Q: What does DFT (r2SCAN) give for cubic WCo$_{7}$ (Fm-3m, No. 225)?
A: The bulk modulus is 237 GPa.

Task: estimate the DFT (r2SCAN) result for monoclinic CuAg$_{2}$Au$_{6}$ (C2/m, No. 12).
Answer: ε$_{1}$ at 633 nm -11 and ε$_{2}$ at 633 nm 3.6

Task: estimate the r²SCAN+rVV10 result for monoclinic (O$_{2}$)Bi$_{2}$F$_{7}$ (C2/m, No. 12).
Answer: main component V$_{zz}$ of the EFG tensor at Bi 14.6 ×10²¹ V/m², η of the EFG at Bi 0.34, Bi NQCC (absolute value) 149 MHz, highest nuclear quadrupole resonance frequency of bismuth 24.6 MHz, main component V$_{zz}$ of the EFG tensor at O 11.8 ×10²¹ V/m² and η of the EFG at O 0.61

Task: estimate the DFT (r2SCAN) result for orthorhombic La$_{2}$ScNiRh$_{2}$Sn$_{3}$ (Amm2, No. 38).
Answer: interband contribution to ε$_{2}$ at 0.5 eV 34, interband contribution to ε$_{2}$ at 0.75 eV 20, interband contribution to ε$_{2}$ at 1 eV 26, interband contribution to ε$_{2}$ at 1.25 eV 27, interband contribution to ε$_{2}$ at 1.5 eV 30 and interband contribution to ε$_{2}$ at 2 eV 23